We ran DFT (LDA) on AlBAs2 (P-3m1) and found that its atomic volume is 17.6 Å^3/atom.